Simulation summary

Formula	Space group	Theory	E_onset (direct absorption, α = 1/μm) [eV]	Computed excess of the optical onset over the energy gap [eV]	E_onset (direct absorption, α = 10/μm) [eV]	Absorption coefficient at 589 nm from direct transitions [per μm]	Limiting efficiency of a 0.5-micrometre-thick solar cell based on the direct absorption spectrum [%]
double perovskite Sr₂CoTeO₆	-	r2SCAN+U shifted to the HSE06 gap	4.21	0.96	4.79	0.00	0.2
Ca(OH)Cl·4H₂O	P1̄	r2SCAN+rVV10 shifted to the HSE06 gap	6.41	0.11	7.08	0.00	0.0